crystal & symmetry & system & functional & remark & result \\
\hline
monoclinic Bi2Se3 (dibismuth triselenide) & #11 & (100) face, 7.2 Å thick layer & HSEsol & - & ionization energy 6.11 eV \\
orthorhombic GeS (germanium(II) sulfide) & #38 & neutral H in an interstitial position, 24-atom host supercell, Ge-rich regime & r2SCAN+rVV10 & - & formation energy 0.75 eV \\
reidite (ZrSiO4) & I41/a & Sb substituting for Zr, 1 in 4 & r2SCAN+D3(BJ) & - & substitution energy 8.66 eV \\
tetragonal Fe4TiSi3 & #123 & - & SCAN0 & - & computed widest gap near the Fermi level 2.284 eV; computed gap between filled and empty levels 2.284 eV \\
(110) cubic ScHfCuGa surface & #216 & 9.2 Å thick layer & vdW-DF & - & magnetic moment 0.01 μB per atom \\
rhombohedral Pt6S7O & #155 & - & DFT-r2SCAN & - & volume 18.7 Å³ per atom \\
(100) tetragonal ScHfCu surface & #129 & 7.8 Å thick layer & DFT-r2SCAN & - & work function 3.47 eV \\
La3Ga3Al & P-1 & - & DFT (LDA) & - & density of states within about 0.4 eV of the Fermi level 0.726 states/eV per atom \\
Ti6GeSi2 & P31m & Hf substituting for Ti (11-fold site), 1 in 18 & HISS & - & density of states within about 0.4 eV of the Fermi level 0.404 states/eV per atom \\
AlB2-type manganese diboride & #191 & Pd atom occupying a Mn lattice site, 1 in every 8 substituted & DFT-HSE06 & not the ground state; doubtful: it includes the strain energy of another functional's geometry & substitution energy 0.99 eV \\
(001) tetragonal Ir2NiO6 surface & #136 & 4.6 Å thick layer & DFT (LDA) & - & magnetic moment 0.02 μB per atom \\
monoclinic Ba2SiTe4 & #11 & La atom occupying a Ba lattice site (site 2 of 2), 1 in every 8 substituted & DFT-HSE06 & - & substitution energy 1.19 eV \\
tetragonal Ti2Rh & #139 & - & r2SCAN+SOC & - & density of states within about 0.4 eV of the Fermi level 0.558 states/eV per atom \\
rhombohedral GaAlS3 & #155 & neutral Al self-interstitial, 70-atom host supercell, chemical potentials taken from the elemental phases & DFT-r2SCAN & - & formation energy 1.63 eV \\
SrSnO3 & Imma & Rb substituting for Sr, 1 in 6 & DFT-r2SCAN & - & substitution energy 5.31 eV \\
AgCu & P4mm & Li substituting for Ag (site 2 of 5), 1 in 20 & DFT-PBEsol & - & substitution energy -0.45 eV \\
cubic PdSe2 (palladium diselenide) & #205 & Ga atom occupying a Pd lattice site, 1 in every 8 substituted & SCAN+rVV10 & doubtful: it includes the strain energy of another functional's geometry & substitution energy 0.33 eV \\
rutile CrO2 & P42/mnm & (100) surface, 6.6 Å film & rev-vdW-DF2+U & - & magnetic moment 0.67 μB per atom \\
PdPt2Sb2 & R-3m & Si substituting for Sb, 1 in 14 & r2SCAN+SOC & - & density of states within about 0.4 eV of the Fermi level 0.380 states/eV per atom \\
tetragonal TlGa3S4 & #97 & - & DFT (LDA) & - & volume 20.7 Å³ per atom \\
monoclinic ordered CdS0.6Se0.4 & #5 & In atom occupying a Cd lattice site (site 1 of 3), 1 in every 15 substituted & r2SCAN+D3(BJ) & - & substitution energy 0.93 eV \\
(11-20) hexagonal LiAuC2 surface & #187 & 16.9 Å thick layer & DFT (LDA) & doubtful: it includes the strain energy of another functional's geometry & surface energy 0.43 J/m² \\
(11-20) trigonal RbLiPdF6 surface & #149 & 5.2 Å thick layer & DFT-HSE06 & - & computed smallest direct gap 2.175 eV \\
monoclinic ordered SrPtAl1.5Ga0.5Si & #5 & - & DFT-r2SCAN & - & computed band gap 0.00 eV \\
tetragonal MgSc2Au & #123 & - & DFT (LDA) & doubtful: it includes the strain energy of another functional's geometry & formation energy -0.46 eV per atom \\
Zr2V3Pt & P63/mmc & (10-10) surface, 8.8 Å film & DFT-r2SCAN & - & mean distance to the nearest neighbour 2.578 Å; distance between the film's outermost nuclei 7.197 Å; shortest distance between two atoms 2.353 Å \\
Tl2HgSiSe4 & I-42m & - & DFT-HSE06 & - & computed band gap 1.46 eV \\
triclinic AuSe6Br2 & #2 & Te atom occupying a Br lattice site, 1 in every 6 substituted & HSE06+D3(BJ) & doubtful: the average over energy may be far from the value at the Fermi level itself, and can even change the other way & density of states within about 0.4 eV of the Fermi level 0.174 states/eV per atom \\
MgLa2VO6 & R-3 & (11-20) surface, 8.3 Å film & DFT-HSE06 & - & computed band gap 2.56 eV \\
tetragonal Sc2NiIn & #123 & neutral C in an interstitial position, 32-atom host supercell, chemical potentials taken from the elemental phases & SOGGA11 & doubtful: it includes the strain energy of another functional's geometry & formation energy -0.79 eV \\
orthorhombic V2AuS4 & #44 & - & DFT-HSE06 & - & computed band gap 0.00 eV \\
InGa5Sb6 & P-4m2 & Hg substituting for Ga (site 3 of 3), 1 in 10 & DFT (LDA) & doubtful: it includes the strain energy of another functional's geometry & substitution energy 0.76 eV \\